Simulation summary

CsCl-type GdAg by DFT (PBEsol) → current-weighted MFP at 300 K 6.9 nm, current spin polarisation magnitude abs(P) 0.0 %
fluorite-type gadolinium dihydride by DFT (PBEsol) → current-weighted MFP at 300 K 8.6 nm, current spin polarisation magnitude abs(P) 0.0 %